Task: estimate the r2SCAN-D4//ωB97X-D3(BJ) result for gaseous OsS⁺ (sextet, cation of: osmium monosulfide) (remark: the doublet is spin-contaminated, so the true gap may differ much; a ground state's spin is unsure).
Answer: electronic energy difference, doublet minus sextet 0.48 eV

Q: What does LAK + Boltzmann transport with a constant relaxation time give for AlB2-type CaGa2 in P6/mmm, no. 191 (r2SCAN structure) (remark: the same calculation in r2SCAN missed its lab check on Hall coefficients for a constant mean free path; the lattice has imaginary phonons at 295 K in one or more functionals; a component's sign depends on the scattering that is assumed)?
A: The low-field Hall coefficient R0 for H ∥ a at T = 295 K is -1.34 ×10⁻¹⁰ m³/C, the ordinary weak-field Hall coefficient at 295 K with the field along the c axis (negative for electron-like carriers) is 12.9 ×10⁻¹⁰ m³/C and the orientationally averaged weak-field ordinary Hall coefficient at 295 K is 3.41 ×10⁻¹⁰ m³/C.

Task: estimate the HSE06 result for substitutional silicon on the sulfur site in rhombohedral molybdenum disulfide (on the 3a site with 3 Mo neighbours at a mean 2.40 Å) (remark: a lower state may be missing).
Answer: zero-phonon line for electron capture in charge state 0 1.01 eV, Franck–Condon shift for electron capture at charge 0 0.13 eV, mean energy of the phonons coupled to electron capture by a center of charge 0 40 meV, lower bound on the Huang–Rhys factor S for electron capture in charge state 0 3.3, classical nonradiative multiphonon (NMP) barrier for electron capture in charge state 0 1.45 eV and Eem (radiative e⁻ capture, initial charge 0) 0.88 eV

Q: What does PBEsol ΔSCF on r2SCAN+rVV10 geometries give for an N atom (in C2H7NSi; bonded to 2 C and Si; accepting an H bond from O) of the adsorbed product of the step O-SiH(NMe2)2* + H → O-SiH(NMe2)* + HNMe2 (earlier: SiH(NMe2)3 binds at O-H and loses NMe2 as HNMe2) on α-cristobalite SiO2(101) with 4.9 single silanols per nm² (coverage 0.61 per nm²) (remark: its lab check passed, but had no case like this; the product may have lower forms)?
A: The N 1s BE (vs. E_vac of the adsorbate-free surface, one-point calibration to experiment) is 404.95 eV.

Q: What does ωB97M-V/C-PCM//B3LYP-D4 give for hydrolytic Si–N scission mediated by aqueous NH3 in a Si(NH2)2F-NHSiH3 cluster representing silicon nitride (3 further explicit waters, etchant at 1 mol/L, associative path) (remark: this method missed its lab check; in ωB97M-V/SMD it lies below a neighboring minimum, so is no barrier from that side)?
A: The relative Gibbs energy of TS2 (hydrogen transfer, 25 °C, separated reactants as zero) is 32.9 kJ/mol and the Gibbs energy ΔG of transition state 3 (hydrogen transfer step) with respect to infinitely separated reactants at 25 °C is 4.4 kJ/mol.

Task: estimate the r2SCAN+rVV10//rev-vdW-DF2 result for the reaction CH3C* + O* → CH2C* + OH* on Ru(10-15) (remark: the same calculation in rev-vdW-DF2 missed its lab check).
Answer: activation energy relative to the separately adsorbed reactants 1.20 eV

Task: estimate the harmonic transition-state theory on optB88-vdW//rev-vdW-DF2 result for NH2* → NH* + H* on Rh(111) at a NH precoverage of 6.0 nm⁻² (1.01 nm² cell) (remark: the same calculation in rev-vdW-DF2 missed its lab check on clean surfaces' barriers).
Answer: log10 k_fwd (s⁻¹) at 200 °C 0.7, log10 k_fwd (s⁻¹) at 300 °C 2.9, log10 k_fwd (s⁻¹) at 400 °C 4.5 and base-10 logarithm of the per-site reverse rate constant in s⁻¹ at 300 °C and unit coverages 2.9

Task: estimate the r2SCAN ΔSCF result for hydrogen in an interstitial position adjacent to substitutional nitrogen on the oxygen site in monoclinic hafnium oxide (charge +2, on the O site with 3 Hf at 2.04 to 2.14 Å, atom: Hf with 6 O at 2.08 to 2.21 Å and 1 N at 2.27 Å, 2.3 Å from the defect) (remark: such values missed their lab check, which had only other elements; the frozen core may make Hf's shifts 10 to 20% too large).
Answer: EB(Hf 4f) − EB(Hf 4f, perfect crystal) 0.39 eV, initial-state component of the hafnium 4f XPS chemical shift, referenced to the defect-free host 0.42 eV and final-state term of the Hf 4f CLS (referenced to the defect-free bulk) -0.03 eV